First-principles data

[r²SCAN molecular dynamics] InGaAs₂, As primary knock-on atom (PKA), CuAu-type ordered zinc blende, 2 Ga + 2 In nearest neighbours, 144-atom supercell, 0 K, PKA along [0.53 -1 -0.79], 57° from the nearest bond, impact parameter 1.5 Å to the In atom 4.7 Å ahead along the path: peak displacement of the struck atom (6.91 eV recoil) = 2.58 Å, peak displacement of the struck atom (8.29 eV recoil) = 2.90 Å, peak displacement of the struck atom (9.95 eV recoil) = 3.46 Å, peak displacement of the struck atom (10.9 eV recoil) = 4.06 Å, peak displacement of the struck atom (11.9 eV recoil) = 5.91 Å
[r²SCAN molecular dynamics] GaP [F4̄3m], Ga primary knock-on atom (PKA), PKA bonded to 4 P, 144-atom supercell, 0 K, recoil along [-1 1 0.2], 43° from the direction to a bonded neighbor, impact parameter 0.5 Å relative to the Ga atom 3.8 Å ahead: peak displacement of the struck atom (6.91 eV recoil) = 2.12 Å, peak displacement of the struck atom (8.29 eV recoil) = 2.39 Å, peak displacement of the struck atom (9.95 eV recoil) = 2.72 Å, peak displacement of the struck atom (11.9 eV recoil) = 3.25 Å, peak displacement of the struck atom (13.1 eV recoil) = 4.95 Å, peak displacement of the struck atom (14.3 eV recoil) = 4.91 Å